Calculated properties

LDA gives Sn2S3Se (space group Cm) a calculated energy band gap of 0.60 eV. GW (G₀W₀@PBE) predicts that GaAl2BN4 (space group P3m1) has a calculated energy band gap of 4.93 eV. RPBE gives TaMnZn (space group Ama2) a calculated energy band gap of 0.00 eV. LDA gives TiMoAl6 (space group P4/mmm) (-2.4% biaxial strain in the (001) plane) a calculated energy band gap of 0.00 eV. HSE06@PBE gives a 2D sheet of AlTe a calculated energy band gap of 2.11 eV. HSE06@PBE predicts that a 2D sheet of AlIn4GaTe3Se3 (biaxial strain ε_∥ = +1.5%) has a calculated energy band gap of 1.88 eV. PBEsol gives Si2CN4 (space group Aea2) ((001) biaxial strain, ε = +2%) a calculated energy band gap of 4.15 eV. LDA gives MgSnO2 (space group P4mm) a calculated energy band gap of 1.44 eV. MS2 gives Pb2ZrHfO6 (space group Amm2) a calculated energy band gap of 2.66 eV. optB88-vdW predicts that HfZrTi2Ge4Si4 (space group C222) (-1.5% uniaxial strain along [010]) has a calculated energy band gap of 0.00 eV. HSE06@PBE predicts that SiCO4 (space group Cmmm) (pressurized to 1 GPa) has a calculated energy band gap of 4.20 eV. rev-vdW-DF2 gives AgInSi (space group I4mm) a calculated energy band gap of 0.00 eV. PBE predicts that SrCuSb (space group P63/mmc) (ε = +2% along [0001], all other strain components zero) has a calculated energy band gap of 0.00 eV. PBEsol gives AgCuPdAl (space group F-43m) (on the lattice of AgCuPdSn) a calculated energy band gap of 0.00 eV. PBE gives GaIn3N4 (space group P3m1) a calculated energy band gap of 0.00 eV. Measurements on unstrained ZrAl (Cmcm) find a band gap of 0 eV (metallic, no gap). revTPSS gives ZrAl (space group P4/mmm) (uniaxial strain ε = +0.8% along [001]) a calculated energy band gap of 0.00 eV.